First-principles data

| formula | space group | functional | remark | result |
|---|---|---|---|---|
| AgCuPtF6 | P42nm | r2SCAN + spin-orbit coupling | - | SOC-induced valence-band spin splitting 12 meV; CB spin splitting 0.00 meV |
| Nb3PbS6 | P6_3/mcm | r²SCAN | - | average QTAIM charge of Pb 1.17 e; average QTAIM charge of Nb 1.61 e; average QTAIM charge of S -1.00 e |
| CaGa2Se4 | Cccm | r2SCAN+rVV10 | - | nearest-neighbour bond length d(Ga–Se) 2.39 angstrom; nearest-neighbour bond length d(Ca–Se) 3.12 angstrom |
| barium fluorogermanate | R-3 | r²SCAN | - | hole effective mass in the ab plane 4.6 m_e; m*h,∥c 13 m_e |
| CeEuTe4 | P4mm | r2SCAN+rVV10 | - | enthalpy of formation -1.4 eV per atom |
| PO2F | P212121 | r2SCAN+rVV10 | - | electron effective mass 0.59 m_e |
| GaZn3Ca2 | Cm | r²SCAN | - | Fermi-level density of states 0.38 per eV per atom |
| La2CuSe | Cmcm | r2SCAN+rVV10 | - | Fermi-level density of states 0.86 per eV per atom |
| UBa4S6 | R-3c | HSE | - | calculated direct band gap 2.78 eV |
| BiCr2WO8 | Cmmm | r2SCAN+U | - | resistivity × MFP, worst axis 832 ×10⁻¹⁶ Ω m²; spin polarization of the current 20 % |
| AlZr4GeC2 | P-6m2 | r²SCAN | - | Fermi-level density of states 0.36 per eV per atom |
| SnTlRbF6 | P-31c | r²SCAN | - | energy offset between the first and second valence bands 0.18 eV |
| YMnIr | Imma | r²SCAN | - | interband contribution to ε2 at 0.5 eV 48; interband contribution to ε2 at 0.75 eV 36; interband contribution to ε2 at 1 eV 36; interband contribution to ε2 at 1.25 eV 32; interband contribution to ε2 at 1.5 eV 25; interband contribution to ε2 at 2 eV 20 |
| CaLa5Al3 | P63/mcm | r²SCAN | - | main component Vzz of the EFG tensor at Al 0.22 ×10²¹ V/m²; Al quadrupolar asymmetry parameter ηQ 0.96; Al quadrupolar coupling constant CQ (absolute value) 0.778 MHz; highest NQR transition frequency for Al 0.207 MHz |
| YRhZn | P-62m | r²SCAN | - | average QTAIM charge of Y 1.65 e; average QTAIM charge of Rh -1.53 e; average QTAIM charge of Zn -0.12 e |
| Au8Hf | I4/mmm | r²SCAN | - | calculated VBM–CBM gap 0.0 eV |
| AlGa2Pd6 | P4_2/mnm | r²SCAN | - | reflectivity at 450 nm 51 %; reflectivity at 550 nm 55 %; reflectivity at 633 nm 61 %; reflectivity at 650 nm 62 % |
| Au3Nb4Zr2C3 | C2/c | r²SCAN | - | Zr 4d partial density of states at the Fermi level per eV per Zr atom 0.67; Nb 4d partial density of states at the Fermi level per eV per Nb atom 0.91; Au 5d partial density of states at the Fermi level per eV per Au atom 0.13; C 2p partial density of states at the Fermi level per eV per C atom 0.12 |
| PtRhCaGe2 | I-4m2 | r²SCAN | - | color coordinate L* 74; CIELAB red-green coordinate a* 6; b* coordinate in CIELAB colour space 7; C* 9 |
| Zn2Cu5Mg | P4/mmm | r²SCAN | metallic, and in good metals electrons carry most of the heat | ratio of bulk to shear moduli (K/G) 3.71; longitudinal elastic wave velocity (vl) 4.58 km s⁻¹; transverse acoustic velocity 2.04 km s⁻¹; vm 2.30 km s⁻¹; Debye temperature 293 K; minimum lattice thermal conductivity 0.88 W m⁻¹ K⁻¹ |
| Li2BaAsH | Cmcm | r²SCAN | - | volume per atom 19 Å³/atom |
| Y2BaS4 | Cmcm | r2SCAN+rVV10 shifted to the HSE06 gap | - | calculated absorption onset energy minus bandgap 0.77 eV; lowest photon energy with direct absorption coefficient α_dir ≥ 10 μm⁻¹ 3.78 eV; 589 nm absorption coefficient due to k-conserving transitions 0.00 per μm; theoretical maximum power conversion efficiency of a 0.5 μm thick solar cell from direct absorption 6.0 % |
| NiSc3Ge3 | C2/m | r²SCAN | - | enthalpy of formation -0.9 eV per atom |
| VCr2Ag2S6 | C2/m | HSE | - | calculated direct band gap 1.35 eV |